Simulation summary

HSEsol gives ordered MgTe0.75S0.25 in #121 a net moment of 0.00 μB/atom.
DFT-r2SCAN predicts that NaCrTiO4 in #51 has a net moment of 0.00 μB/atom.
DFT-r2SCAN predicts that PrMn2Si2 in I4/mmm (remark: 4f moments left out) has a net moment of 0.00 μB/atom.
DFT-r2SCAN predicts that Cs2CuAuSe6 in C2 has a net moment of 0.00 μB/atom.
DFT-r2SCAN gives Lu4Ir7Ge6 in #229 a net moment of 0.00 μB/atom.
DFT-HSE06 predicts that RbCaHfF7 in #63 has a net moment of 0.00 μB/atom.
r2SCAN+U predicts that Ag2Mn3O8 in C2/m has a net moment of 0.54 μB/atom.
DFT-r2SCAN predicts that TlMnSe2 in R-3m has a net moment of 1.01 μB/atom.
DFT-r2SCAN predicts that La3Co in #62 has a net moment of 0.11 μB/atom.
DFT-r2SCAN predicts that Cs3TlPb4 in #63 has a net moment of 0.00 μB/atom.
DFT-r2SCAN predicts that Ce2NiN2 in I4/mmm has a net moment of 0.03 μB/atom.
DFT-r2SCAN gives La2Ni6Zn9Al2 in #166 a net moment of 0.00 μB/atom.
DFT-PBE gives Ba2LaRuO6 in #12 a net moment of 0.00 μB/atom.
DFT-PBE predicts that EuIn2 in #74 has a net moment of 2.39 μB/atom.
r2SCAN+U predicts that FePdTeO6 in #149 has a net moment of 0.00 μB/atom.
r2SCAN+U gives MnBr2 in #12 a net moment of 0.56 μB/atom.
DFT-HSE06 predicts that K3AgO in Pm-3m has a net moment of 0.00 μB/atom.
r2SCAN+U gives K2MnV4O12 in #14 (remark: the magnetic order is undecided) a net moment of 0.26 μB/atom.
DFT-PBE predicts that Hf2Al3C3N in P63/mmc has a net moment of 0.00 μB/atom.
DFT-r2SCAN predicts that AgCo3CrSe5 in #160 has a net moment of 0.00 μB/atom.
DFT-r2SCAN gives Tl2AlF5 in #63 a net moment of 0.00 μB/atom.
HSEsol predicts that Li2CdSnSe4 in #31 has a net moment of 0.00 μB/atom.
r2SCAN+rVV10 predicts that Ba2BiInS5 in #36 has a net moment of 0.00 μB/atom.
DFT-r2SCAN predicts that NdZn in Pm-3m (remark: 4f moments left out) has a net moment of 0.00 μB/atom.